Computed values

single molybdenum adatom on the (100) surface of copper with quarter-monolayer chlorine coverage; transition-state theory on RPBE (remark: not checked against measurements; the added element's arrangement is assumed; the prefactor is assumed, and may be tenfold off); hop frequency per pathway in the easiest direction at 25 °C 1.9e-19 s⁻¹; hop frequency per pathway in the easiest direction at 100 °C 5e-13 s⁻¹; hop frequency per pathway in the easiest direction at 250 °C 1.2e-05 s⁻¹; hop frequency per pathway in the easiest direction at 400 °C 0.15 s⁻¹
lone Cu adatom on two epitaxial Ir monolayers strained to the in-plane lattice of the underlying Ru(0001); transition-state theory on PBEsol with r2SCAN+rVV10's prefactor (remark: not checked against measurements; the added element's arrangement is assumed); hop frequency per pathway in the easiest direction at 25 °C 5e+09 s⁻¹; hop frequency per pathway in the easiest direction at 100 °C 1.7e+10 s⁻¹; hop frequency per pathway in the easiest direction at 250 °C 6.9e+10 s⁻¹